Task: estimate the r2SCAN+rVV10 result for one He atom in amorphous SiOCN with 11% H (modelled as Si40O40N18C10H14) (at one cell's lowest site, centred 2.88 Å from the nearest atom of the undisturbed glass, closest contact He to H 2.87 Å) (remark: not checked against measurements; the glass is a bond-switching model).
Answer: incorporation energy relative to the isolated gas species (negative if bound) -0.04 eV and solution-energy zero-point correction ΔE_ZPE 0.01 eV

Task: estimate the r2SCAN result for Pd substituting for Ti in TiAl₃ (titanium trialuminide) (space group I4/mmm, #139) (remark: not checked against measurements).
Answer: dissolution energy of Pd with elemental bulk Pd and Ti as reference states 0.46 eV

Q: What does PBEsol on r2SCAN geometries give for Mn substituting for Ni in NiAl (nickel monoaluminide) (space group Pm3̄m, #221) (rich limits from the elemental reference phases or the onset of spontaneous vacancy formation, neglecting secondary compound phases) (remark: not checked against measurements)?
A: The heat of solution of bulk manganese at the Ni-rich limit is 1.32 eV and the heat of solution of bulk manganese at the Al-rich limit is 0.20 eV.

Q: What does r2SCAN give for Ir substituting for Al in CuAl₂ (copper dialuminide) (space group I4/mcm, #140) (remark: not checked against measurements)?
A: The dissolution energy of Ir with elemental bulk Ir and Al as reference states is -0.46 eV.

Task: estimate the r2SCAN result for interstitial P in Mo (space group Im-3m) (most stable site, P next to 6 Mo, P taken from PH3 with release of H2) (remark: not checked against measurements).
Answer: E_sol (no ZPE) 3.91 eV and ZPE-corrected solution energy 3.75 eV

Task: estimate the RPBE on rescaled r2SCAN geometries result for a F interstitial in TaN (tantalum nitride) (space group P6̄2m, #189) (most stable position, F coordination: 4 Ta + 6 N, F precursor: HF, by-product: H₂) (remark: not checked against measurements).
Answer: E_sol (no ZPE) 2.33 eV and solution energy including r2SCAN zero-point energy 2.32 eV

Q: What does PBEsol on rescaled r2SCAN geometries give for H trapped at a vacancy of Al in ScAl (space group Pm-3m) (H next to 1 Al and 4 Sc, including the vacancy's formation, H taken from H2 gas, removed Al referred to the pure element) (remark: not checked against measurements)?
A: The E_sol (no ZPE) is 1.01 eV and the solution energy including r2SCAN zero-point energy is 1.04 eV.

Task: estimate the HSE06 on r2SCAN geometries result for an additional molybdenum atom in the amorphous Nb₂O₅ matrix (defect charge +5, EF at mid-gap, mean over cells (lowest-energy site in each)) (remark: not checked against measurements; a learned potential made the glass).
Answer: formation energy with μ_Mo set to the energy of an isolated Mo atom -10.98 eV